First-principles data

1. SiO2(101) in the α-cristobalite phase functionalized with Si-H groups at 4.9 nm⁻², MoOCl4 adsorbed, in-plane cell area 1.63 nm²: transition-state theory on optB88-vdW//r²SCAN+rVV10 (remark: not checked against measurements) Arrhenius activation energy of molecular desorption (250 °C) 0.51 eV, log10 of the rate constant of molecular desorption in s⁻¹ (150 °C) 10.6, log10 of the rate constant of molecular desorption in s⁻¹ (250 °C) 11.8, log10 of the rate constant of molecular desorption in s⁻¹ (350 °C) 12.6, log10 of the rate constant of molecular desorption in s⁻¹ (450 °C) 13.1